DFT results

At the DFT-r2SCAN level, La₄N₂O₃ (space group C2/m) shows an average volume per atom of 19.3 Å^3/atom. According to BLYP, neutral Al on the Y site (Al_Y) in YCuZnAl₂ (space group I4mm) (25-atom cell, from the pure elements) (remark: doubtful: it includes the strain energy of another functional's geometry) has an E_f of 2.79 eV. According to r2SCAN+rVV10, Mn substituting for Sc in LaScAl2 (space group Fm-3m) (1 in 8) has a density of electronic states g(E) within roughly 0.4 eV on either side of the Fermi level of 0.453 states/eV per atom, a spin polarization near EF of 3.12 %, a cell spin magnetic moment of 4.596 μB and a largest atomic spin magnetic moment of 4.410 μB. At the DFT-r2SCAN level, a Mg₂Ga(0001) slab (space group P6₃/mmc) (14.4 Å film) shows a surface energy of 0.63 J/m^2. According to DFT-HSE06, Ba₂SrBi₂ (space group P3̄m1) has a computed band-gap energy of 0.58 eV. At the DFT-r2SCAN level, a (0001)-oriented film of Mg₂Sc₃Pd₄ (about 9 Å thick (on the ordered crystal's own axes)) shows a computed band-gap energy of 0.00 eV. According to DD-r2SCANH, Zn₂NI (space group Pnma) has a computed largest spacing between adjacent energy levels near the Fermi level of 3.333 eV and a computed energy of the lowest unoccupied state relative to the highest occupied state of 3.333 eV. According to v2-sregTM, the (010) surface of AgAl3 (space group Pmmn) (8.0 Å film) (remark: doubtful) has a density of electronic states g(E) within roughly 0.2 eV on either side of the Fermi level of 0.340 states/eV per atom. According to r2SCAN+rVV10, Zr₂Ni₂InSb (space group I4̄2d) (remark: doubtful: it includes the strain energy of another functional's geometry) has a formation enthalpy of -0.73 eV/atom. At the DFT-PBEsol level, Pt₂NiCuAl₆ (space group P3m1) shows an elastic modulus C33 of 301.7 GPa, an elastic modulus C44 of 82.02 GPa, a polycrystalline Poisson's ratio ν (Hill average) of 0.260, a vL (polycrystal) of 5.819 km s⁻¹, a polycrystalline transverse sound velocity of 3.314 km s⁻¹ and a Debye temperature derived from elastic moduli of 444.5 K. At the MACE-MPA-0 (machine-learned potential) level, GeBiSbTe₄ (space group P2₁/m) (remark: doubtful: it includes the strain energy of another functional's geometry) shows an excess enthalpy over a mechanical mixture of R3̄m GeBi₂Te₄ and R3̄m GeSb₂Te₄ of 2.345 meV atom⁻¹. At the DFT-PBEsol level, B2NP (space group P-4m2) shows a computed band-gap energy of 1.02 eV. At the r2SCAN+SOC level, neutral Nb on the Ti site (Nb_Ti) in TiNbCSn (space group P3̄m1) (32-atom cell, from the pure elements) (remark: doubtful: it includes the strain energy of another functional's geometry) shows an E_f of 0.64 eV. According to DFT (LDA), a substitutional Hg impurity at the Ga site (Hg_Ga) in D03 Fe₃Ga (1 in 8) (remark: doubtful: it includes the strain energy of another functional's geometry) has a substitutional energy of 2.44 eV. At the r2SCAN+D3(BJ)-ATM level, ZrGeSeTe3 (space group Cmc21) shows a computed smallest direct gap of 0.853 eV. At the HSE06+D3(BJ) level, W3Mo2S5Se5 (space group Cm) shows a computed band-gap energy of 1.45 eV. At the DFT-PBEsol level, Sn2Pb3HgSe6 (space group C2/m) shows a computed band-gap energy of 0.00 eV. According to DFT-r2SCAN, the (11-20) surface of FrLuS2 (space group R-3m) (9.9 Å film) has an EA of 1.68 eV. At the TM level, neutral Si on the Te site (Si_Te) in Na₂SiTeO₆ (space group R3) (40-atom cell) (remark: doubtful) shows a computed largest spacing between adjacent energy levels near the Fermi level of 2.259 eV. According to DFT-HSE06, a substitutional Ga impurity at the Si site (Ga_Si) in RuNi₃Si₈ (space group Fmmm) (1 in 16) has a density of electronic states g(E) within roughly 0.4 eV on either side of the Fermi level of 0.186 states/eV per atom. According to mBEEF, a neutral Hg vacancy (site 4 of 5) in Be2Hg5Te7 (space group Cm) (42-atom cell) (remark: doubtful: the moment doesn't fit the electron count, so bands are partly filled on this k-mesh) has a cell spin magnetic moment of 0.666 μB and a largest atomic spin magnetic moment of 0.059 μB. At the DFT-HSE06 level, a Cs₂Ga₃(101) slab (space group I4/mmm) (5.8 Å film) shows an EA of 1.11 eV. At the DFT-r2SCAN level, a TiNbAu(100) slab (space group P4/nmm) (8.3 Å film) shows a density of electronic states g(E) within roughly 0.2 eV on either side of the Fermi level of 0.882 states/eV per atom. At the PET-OMat-S (machine-learned potential) level, a substitutional Te impurity at the Pb site (Te_Pb) in B1 lead selenide (1 in 16) shows a substitutional energy of 1.93 eV. At the DFT-r2SCAN level, a substitutional Zr impurity at the W site (Zr_W) (site 1 of 3) in ordered Ta₀.₅Nb₀.₅W₂Mo (space group P4̄m2) (6.25% Zr) shows a density of electronic states g(E) within roughly 0.4 eV on either side of the Fermi level of 0.474 states/eV per atom. At the rMS-RPBEl level, a TaIr₂Ga(100) slab (space group I4/mmm) (4.0 Å film) shows a surface energy of 2.60 J/m^2. According to BLYP, CsRbAgP (space group Ama2) has a formation enthalpy of -0.46 eV/atom. At the DFT-PBEsol level, the (100) surface of Mg2Ir2Al (space group Immm) (5.8 Å film) shows a density of electronic states g(E) within roughly 0.2 eV on either side of the Fermi level of 0.836 states/eV per atom. According to DFT-r2SCAN, a LaNb₂Al₄(100) slab (space group I4/mmm) (3.5 Å film) has a density of electronic states g(E) within roughly 0.2 eV on either side of the Fermi level of 1.195 states/eV per atom. According to PET-OMAD-S (machine-learned potential), ordered Sn₀.₅Ge₀.₂₅Si₀.₂₅ (space group Pm) has an average volume per atom of 27.5 Å^3/atom. At the DFT-r2SCAN level, neutral Ti on the Fe site (Ti_Fe) (site 3 of 4) in Ti₃Fe₈Pt (space group P3m1) (36-atom cell) (remark: doubtful) shows an average nearest-neighbor outward relaxation at the defect site of 0.030 Å and a largest host-atom relaxation distance of 0.071 Å. According to MACE-MPA-0 (machine-learned potential), V9Mo2 (space group C2/m) has a formation enthalpy of -0.06 eV/atom.